Calculations on mitrofanovite Pt3Te4 (R-3m) with PBEsol yield a density of states within about 0.2 eV of the Fermi level of 0.323 states/eV per atom.
With SevenNet-0 (machine-learned potential), we obtain for HfFe2Ge (Fm-3m) a volume of 13.5 Å³/atom.
Calculations on IrCuAl2 (Cmme) (-0.8% [010] uniaxial strain) with rMS-RPBEl yield a density of states within about 0.2 eV of the Fermi level of 0.082 states/eV per atom.
Calculations on Cs4CdZnSi2 (C2/m) with revM06 yield a calculated smallest direct gap of 2.023 eV.
With PBEsol, we obtain for Hf4Ru3Co (Pmmm) (biaxially strained by +1% in the (001) plane) a lattice constant a of 3.218 Å, a lattice constant b of 4.547 Å, a lattice constant c of 8.900 Å, a density of 13.72 g/cm³, a mean distance to the nearest neighbour of 2.733 Å and a shortest distance from Co to its first shell of neighbours of 2.710 Å.
With SCAN+rVV10, we obtain for Cs2Li2RhO4 (Immm) (biaxially strained by +3% in the (001) plane) a largest spin moment on one atom of 0.536 μB.
Calculations on wurtzite ZnO with HSE06 yield a mean electron mass of 0.24 m_e. When it is measured, the electron mass is 0.27 m_e (wurtzite).
With PET-OMat-S (machine-learned potential), we obtain for MnFePt2Ni2 (P2) (remark: doubtful) a volume of 13.0 Å³/atom.
Calculations on MnFe6 (C2/m) with PBEsol (remark: not the ground state; doubtful) yield a density of states within about 0.2 eV of the Fermi level of 1.554 states/eV per atom, a spin polarisation near the Fermi level of -5.12 % and a largest spin moment on one atom of 0.775 μB.
Calculations on Sn2Ge5Se3Te4 (Cm) (+1% biaxial strain in the (100) plane) with HSE06 yield a calculated smallest direct gap of 0.270 eV.
Calculations on CoPt6Fe5 (Cmmm) (at a pressure of 2.5 GPa) with SevenNet-0 (machine-learned potential) yield a volume of 13.6 Å³/atom.
With SevenNet-l3i5 (machine-learned potential), we obtain for Rh5CoAl6 (Cmmm) an energy of formation of -1.03 eV/atom.
With LDA, we obtain for NbIr (Pmma) a density of states within about 0.4 eV of the Fermi level of 0.865 states/eV per atom.
Calculations on K3SiF7 (P4/mbm) with SevenNet-l3i5 (machine-learned potential) yield an energy of formation of -3.11 eV/atom.
With r2SCAN, we obtain for TiZn2Al5 (C2/m) (biaxially strained by +1% in the (010) plane) a density of states within about 0.2 eV of the Fermi level of 0.307 states/eV per atom, an energy relative to the unstrained cell of 1.922 meV/atom and a mean in-plane stress, positive in tension of 1.874 GPa.
Calculations on MgCdHgTe3 (C222_1) with SG4 yield a mean electron mass of 0.07 m_e.